formula & symmetry & system & functional & remark & result \\
\hline
4H-silicon carbide & - & magnesium-hydrogen pair (Mg$_\text{Si}$–H$_\text{i}$), on the quasi-cubic site of Si, net spin 1 μB at charge 0 and 0 μB at charge -1 & HISS + one-dimensional multiphonon theory with HSE06 coupling & from an extrapolated curve; near or past the s-wave limit, so it only shows fast capture; such values missed their lab check badly, and real capture can be far faster & direct multiphonon capture cross-section at 300 K (hole capture at charge -1) 4.2e-14 cm² \\
bixbyite In2O3 & Ia-3 & Sn on In's site next to a vacancy of In, on the In site with 6 O neighbours at a mean 2.18 Å and the In site with 6 O neighbours at a mean 2.19 Å, net spin 1 μB at charge +1 and 0 μB at charge 0 & HISS + one-dimensional multiphonon theory with HSE06 coupling & one charge is never the lowest (negative U); other routes probably dominate; such values missed their lab check badly, and real capture can be far faster & direct multiphonon capture cross-section at 300 K (electron capture at charge +1) 2.4e-17 cm² \\
alpha-germanium & - & carbon-sulfur pair (C$_\text{Ge}$–S$_\text{Ge}$), net spin 1 μB at charge +1 and 0 μB at charge 0 & r²SCAN + one-dimensional multiphonon theory with HSE06 coupling & from an extrapolated curve; such values missed their lab check badly, and real capture can be far faster & direct multiphonon capture cross-section at 300 K (hole capture at charge 0) 2e-14 cm² \\
cubic yttrium oxide & - & cobalt atom occupying an yttrium lattice site (Co$_\text{Y}$), on the Y site with 6 O neighbours at a mean 2.28 Å, net spin 3 μB at charge +1 and 4 μB at charge 0, in a metastable form at charge +1 & r²SCAN + one-dimensional multiphonon theory with HSE06 coupling & the same atoms are lower as another defect; the host also self-traps holes; from an extrapolated curve; near or past the s-wave limit, so it only shows fast capture; such values missed their lab check badly, and real capture can be far faster & direct multiphonon capture cross-section at 300 K (hole capture at charge 0) 9.9e-15 cm² \\
monoclinic IGZO (InGaZnO$_4$) & P2/m, #10 & gallium-oxygen pair (Ga$_\text{Zn}$–O$_\text{i}$), with its cations ordered, net spin 1 μB at charge 0 and 0 μB at charge -1 & HISS + one-dimensional multiphonon theory with HSE06 coupling & one charge is never the lowest (negative U); other routes probably dominate; such values missed their lab check badly, and real capture can be far faster & direct multiphonon capture cross-section at 300 K (hole capture at charge -1) 3.7e-17 cm² \\
sapphire (alumina) & - & yttrium-vacancy pair (Y$_\text{Al}$–V$_\text{O}$), net spin 1 μB at charge -1 and 0 μB at charge -2 & DD-r²SCAN + one-dimensional multiphonon theory with HSE06 coupling & the spin is unsure; a lower electronic state was found; such values missed their lab check badly, and real capture can be far faster & direct multiphonon capture cross-section at 300 K (electron capture at charge -1) 2.1e-18 cm² \\
monoclinic zirconia & - & palladium atom occupying a zirconium lattice site (Pd$_\text{Zr}$), net spin 0 μB at charge 0 and 1 μB at charge -1 & HISS + one-dimensional multiphonon theory with HSE06 coupling & the host also self-traps holes; other routes probably dominate; such values missed their lab check badly, and real capture can be far faster & direct multiphonon capture cross-section at 300 K (hole capture at charge -1) 1.5e-19 cm² \\
zinc-blende gallium phosphide & F-43m, #216 & palladium atom occupying a gallium lattice site (Pd$_\text{Ga}$), net spin 3 μB at charge 0 and 2 μB at charge -1 & HISS + one-dimensional multiphonon theory with HSE06 coupling & the spin is unsure; from an extrapolated curve; other routes probably dominate; such values missed their lab check badly, and real capture can be far faster & direct multiphonon capture cross-section at 300 K (hole capture at charge -1) 1.3e-20 cm² \\
cassiterite (tin dioxide) & - & cadmium atom occupying a tin lattice site (Cd$_\text{Sn}$), net spin 2 μB at charge 0 and 1 μB at charge -1 & DD-r²SCAN + one-dimensional multiphonon theory with HSE06 coupling & other routes probably dominate; depends on where the coupling is taken; such values missed their lab check badly, and real capture can be far faster & direct multiphonon capture cross-section at 300 K (hole capture at charge -1) 2.6e-20 cm² \\
hexagonal lanthanum oxide & - & tin atom occupying a lanthanum lattice site (Sn$_\text{La}$), net spin 0 μB at charge -1 and 1 μB at charge -2, in a metastable form at charge -1 & HSE06 + one-dimensional multiphonon theory & one charge is never the lowest (negative U); one vibration describes it poorly; from an extrapolated curve; such values missed their lab check badly, and real capture can be far faster & direct multiphonon capture cross-section at 300 K (electron capture at charge -1) 5.3e-20 cm²; direct multiphonon capture cross-section at 450 K (electron capture at charge -1) 3.1e-18 cm²; direct multiphonon capture coefficient at 300 K (electron capture at charge -1) 6e-13 cm³/s; activation energy of the capture cross-section near 300 K (electron capture at charge -1) 0.31 eV \\
wurtzite gallium nitride & P6$_3$mc, #186 & arsenic-boron pair (As$_\text{N}$–B$_\text{Ga}$), net spin 0 μB at charge +2 and 1 μB at charge +1 & r²SCAN + one-dimensional multiphonon theory with HSE06 coupling & one charge would lose its carrier to a band; from an extrapolated curve; other routes probably dominate; depends on where the coupling is taken; such values missed their lab check badly, and real capture can be far faster & direct multiphonon capture cross-section at 300 K (electron capture at charge +2) 4.6e-16 cm² \\
α-quartz silica & P3$_2$21, #154 & aluminum-tin pair (Al$_\text{Si}$–Sn$_\text{Si}$), net spin 1 μB at charge 0 and 0 μB at charge -1 & r²SCAN + one-dimensional multiphonon theory with HSE06 coupling & the pair isn't bound at some charges; from an extrapolated curve; near or past the s-wave limit, so it only shows fast capture; depends on where the coupling is taken; such values missed their lab check badly, and real capture can be far faster & direct multiphonon capture cross-section at 300 K (hole capture at charge -1) 1.5e-12 cm² \\
rutile (titanium dioxide) & - & manganese atom occupying a titanium lattice site (Mn$_\text{Ti}$), net spin 3 μB at charge 0 and 4 μB at charge -1 & HSE06 + one-dimensional multiphonon theory & depends on the cell's size; the host also self-traps holes; other routes probably dominate; such values missed their lab check badly, and real capture can be far faster & direct multiphonon capture cross-section at 300 K (hole capture at charge -1) 5.9e-20 cm²; direct multiphonon capture cross-section at 150 K (hole capture at charge -1) 6.5e-20 cm²; direct multiphonon capture cross-section at 450 K (hole capture at charge -1) 6e-20 cm²; direct multiphonon capture coefficient at 300 K (hole capture at charge -1) 4.3e-13 cm³/s; activation energy of the capture cross-section near 300 K (hole capture at charge -1) 0.00 eV \\
beta-silicon nitride & P6$_3$/m, #176 & aluminum-vacancy pair (Al$_\text{Si}$–V$_\text{N}$), on the N site with 3 Si neighbours at a mean 1.74 Å, net spin 1 μB at charge -1 and 0 μB at charge -2 & HISS + one-dimensional multiphonon theory with HSE06 coupling & the pair isn't bound at some charges; other routes probably dominate; such values missed their lab check badly, and real capture can be far faster & direct multiphonon capture cross-section at 300 K (electron capture at charge -1) 1.2e-22 cm² \\
monoclinic hafnium oxide & P2$_1$/c, #14 & titanium-lithium pair (Ti$_\text{Hf}$–Li$_\text{i}$), net spin 0 μB at charge +1 and 1 μB at charge 0 & HISS + one-dimensional multiphonon theory with HSE06 coupling & from an extrapolated curve; other routes probably dominate; depends on where the coupling is taken; such values missed their lab check badly, and real capture can be far faster & direct multiphonon capture cross-section at 300 K (electron capture at charge +1) 1.1e-19 cm² \\
diamond cubic silicon & - & indium-tin pair (In$_\text{Si}$–Sn$_\text{Si}$), net spin 1 μB at charge 0 and 0 μB at charge -1 & HISS + one-dimensional multiphonon theory with HSE06 coupling & the pair isn't bound at some charges; from an extrapolated curve; other routes probably dominate; such values missed their lab check badly, and real capture can be far faster & direct multiphonon capture cross-section at 300 K (hole capture at charge -1) 1.3e-15 cm² \\